Computed values

compound, system, theory, remark, "binding energy of the Ru 3d5/2 photoemission line (zero at the Fermi level, calibrated using one measured line) [eV]", EB(Ru 3d5/2) − EB(substrate Ru 3d5/2) [eV]
"Ru(0001), with a quarter layer of O in hcp hollows (2×2)", "surface Ru atom (bonded to 9 Ru, and to Br of the adsorbate; 1.2 Å below the adsorbate-free surface's top heavy atom; one of 2 alike) beside reacted TiBr4 (split into Br3Ti (on O and Ru) and Br (on Ru)), coverage 0.99 per nm²", PBEsol ΔSCF on r²SCAN+rVV10 geometries, "its lab check passed, but had no case like this; other products may be lower", 279.62, -0.37